{"formula": "CuRu₃O₈", "sg": "Cmmm, No. 65", "xc": "r²SCAN+U", "formation energy [eV/atom]": -1.1}
{"formula": "Ba2Sr3Si7", "sg": "P-62m", "case": "(10-10) surface", "xc": "r²SCAN", "surface energy [J/m2]": 0.8}
{"formula": "LaO(O₂)", "sg": "Cmcm, No. 63", "xc": "r²SCAN", "formation energy [eV/atom]": -2.3}
{"formula": "CaMg₁₅Si₈", "sg": "F-43m, No. 216", "xc": "r²SCAN", "calculated band gap [eV]": 0.6}
{"formula": "MnN", "sg": "Pmn2₁, No. 31", "xc": "PBEsol", "volume [Å³/atom]": 10}
{"formula": "VPt3", "sg": "Pm-3m", "case": "(221) surface", "xc": "r²SCAN", "surface energy [J/m2]": 2.2}
{"formula": "ZnScNb2N5", "sg": "P4/mmm", "xc": "r²SCAN", "volume [Å³/atom]": 13}
{"formula": "IrIn₂", "sg": "Fm-3m, No. 225", "xc": "the RPA on formation and cohesion (on r²SCAN's orbitals)", "formation energy by the RPA [eV per atom]": -0.22, "cohesive energy by the RPA [eV per atom]": 4.28}
{"formula": "LiSbN₂", "sg": "R-3m, No. 166", "xc": "r²SCAN", "bulk modulus [GPa]": 117}
{"formula": "Co3Pd5", "sg": "P4/mmm", "xc": "r²SCAN", "magnetic moment [μB/atom]": 0.9}
{"formula": "Si₃S₇", "sg": "P-3m1, No. 164", "xc": "r²SCAN+rVV10", "density [g/cm³]": 1.75, "energy above competing phases [meV/atom]": 91, "cohesive energy [eV/atom]": 4.19}
{"formula": "Hf2Mn4AuGa2C3", "sg": "Cmcm", "case": "double counting: fixed, bands: r2scan, kelvin: 600", "xc": "r²SCAN+DMFT at 600 K with a fixed double counting", "magnetic ions' share of the states at the poorer edge of the gap by DMFT, taken as 0 if there is no gap or a wide band sets it [%]": 0.00}